DFT results

Y2GeO5 in C2/m, temperature: 300, mass of: Ge, mass: 195.0 by Boltzmann equation in PET-MAD, on a structure that the potential relaxed and DFT didn't, with Ge's mass set to 195 -> wave-like tunneling fraction of κ_L at 300 K from the Boltzmann transport equation with a machine learning potential and one element's atomic mass altered 3.87 %, proportion of heat-carrying phonon scattering due to 4-phonon interactions at 300 K (Peierls-Boltzmann equation, machine-learning force field, one element assigned a different mass) 3.3 %, mean free path above which phonons carry half of the heat at 300 K (Boltzmann transport equation, machine-learned potential, altered mass for one element) 75.6 nm, a-axis lattice thermal conductivity at 300 K (BTE, machine-learned potential, atomic mass of one element modified) 7.55 W m-1 K-1, BTE-calculated LTC along the b axis at 300 K using a machine-learned force field with one element assigned a different mass 13.72 W m-1 K-1, phonon thermal conductivity in the c direction at 300 K from the Boltzmann transport equation using a machine-learned interatomic potential, with one element's mass altered 10.97 W m-1 K-1